Computed values

crystal; symmetry; case; theory; remark; result
LaSi2; I41/amd; Si vacancy; RPBE + dilute-defect thermodynamics with r2SCAN vibrations; the same calculation in r2SCAN missed its lab check on diffusion in compounds; "log10 of the equilibrium defect concentration per lattice site at 400 °C in the stoichiometric crystal -5.5; log10 c_eq (per lattice site) at 400 °C, La-rich by 0.2 at.% -2.2; log10 c_eq (per lattice site) at 400 °C, Si-rich by 0.2 at.% -7.1"
HfSi₂ (hafnium silicide); No. 63; V_Si, site of multiplicity 4 and symmetry m2m, lowest such form found; RPBE + dilute-defect thermodynamics with r2SCAN vibrations; the same calculation in r2SCAN missed its lab check on diffusion in compounds; "log10 of the equilibrium defect concentration per lattice site at 400 °C in the stoichiometric crystal -4.7; log10 c_eq (per lattice site) at 400 °C, Hf-rich by 0.2 at.% -2.2; log10 c_eq (per lattice site) at 400 °C, Si-rich by 0.2 at.% -6.0"
Cu-Al compound Cu₃Al; No. 59; antisite–interstitial pair (Al_Cu + Cu_i), lowest such form found, with the a axis shorter than b; r2SCAN + dilute-defect thermodynamics with r2SCAN vibrations; not checked against measurements; "log10 of the equilibrium defect concentration per lattice site at 400 °C in the stoichiometric crystal -21.6; log10 c_eq (per lattice site) at 400 °C, Al-rich by 0.2 at.% -21.3; log10 c_eq (per lattice site) at 400 °C, Cu-rich by 0.2 at.% -21.9"
Zr-Al compound Zr₃Al; No. 221; V_Al; RPBE + dilute-defect thermodynamics with r2SCAN vibrations; the same calculation in r2SCAN missed its lab check on diffusion in compounds; "log10 of the equilibrium defect concentration per lattice site at 400 °C in the stoichiometric crystal -16.4; log10 c_eq (per lattice site) at 400 °C, Al-rich by 0.2 at.% -18.2; log10 c_eq (per lattice site) at 400 °C, Zr-rich by 0.2 at.% -14.6"
Al-Y compound Al₃Y; No. 194; Al_Y; r2SCAN + dilute-defect thermodynamics with r2SCAN vibrations; not checked against measurements; "log10 of the equilibrium defect concentration per lattice site at 400 °C in the stoichiometric crystal -11.8; log10 c_eq (per lattice site) at 400 °C, Al-rich by 0.2 at.% -2.7; log10 c_eq (per lattice site) at 400 °C, Y-rich by 0.2 at.% -28.7"
Re-Al compound Re₂Al; No. 139; Al_Re; r2SCAN + dilute-defect thermodynamics with r2SCAN vibrations; not checked against measurements; "log10 of the equilibrium defect concentration per lattice site at 400 °C in the stoichiometric crystal -10.0; log10 c_eq (per lattice site) at 400 °C, Al-rich by 0.2 at.% -2.7; log10 c_eq (per lattice site) at 400 °C, Re-rich by 0.2 at.% -17.2"
Zr-Al compound Zr₄Al₃; No. 191; antisite–interstitial pair (Zr_Al + Al_i), lowest such form found; PBEsol + dilute-defect thermodynamics with r2SCAN vibrations; not checked against measurements; "log10 of the equilibrium defect concentration per lattice site at 400 °C in the stoichiometric crystal -31.1; log10 c_eq (per lattice site) at 400 °C, Al-rich by 0.2 at.% -34.1; log10 c_eq (per lattice site) at 400 °C, Zr-rich by 0.2 at.% -28.2"
TiSi (titanium silicide); No. 62; Si_Ti; PBEsol + dilute-defect thermodynamics with r2SCAN vibrations; not checked against measurements; "log10 of the equilibrium defect concentration per lattice site at 400 °C in the stoichiometric crystal -22.7; log10 c_eq (per lattice site) at 400 °C, Si-rich by 0.2 at.% -2.7; log10 c_eq (per lattice site) at 400 °C, Ti-rich by 0.2 at.% -43.3"
Cu2Al3; P-3m1; Cu on Al's site, site of multiplicity 2 and symmetry 3m.; r2SCAN + dilute-defect thermodynamics with r2SCAN vibrations; not checked against measurements; "log10 of the equilibrium defect concentration per lattice site at 400 °C in the stoichiometric crystal -2.8; log10 c_eq (per lattice site) at 400 °C, Al-rich by 0.2 at.% -3.0; log10 c_eq (per lattice site) at 400 °C, Cu-rich by 0.2 at.% -2.7"
CaSi (calcium silicide); No. 63; Ca_Si; RPBE + dilute-defect thermodynamics with r2SCAN vibrations; not checked against measurements; "log10 of the equilibrium defect concentration per lattice site at 400 °C in the stoichiometric crystal -22.2; log10 c_eq (per lattice site) at 400 °C, Ca-rich by 0.2 at.% -9.6; log10 c_eq (per lattice site) at 400 °C, Si-rich by 0.2 at.% -32.5"
RuSi (ruthenium silicide); No. 221; Siᵢ, Si-Si dumbbell on Si's site, oriented about ⟨02-1⟩; PBEsol + dilute-defect thermodynamics with r2SCAN vibrations; not checked against measurements; "log10 of the equilibrium defect concentration per lattice site at 400 °C in the stoichiometric crystal -45.5; log10 c_eq (per lattice site) at 400 °C, Ru-rich by 0.2 at.% -48.7; log10 c_eq (per lattice site) at 400 °C, Si-rich by 0.2 at.% -42.2"
Al-Sc compound Al₃Sc; No. 221; Scᵢ, in an open site, not as a dumbbell, lowest such form found; PBEsol + dilute-defect thermodynamics with r2SCAN vibrations; not checked against measurements; "log10 of the equilibrium defect concentration per lattice site at 400 °C in the stoichiometric crystal -30.3; log10 c_eq (per lattice site) at 400 °C, Al-rich by 0.2 at.% -37.2; log10 c_eq (per lattice site) at 400 °C, Sc-rich by 0.2 at.% -24.0"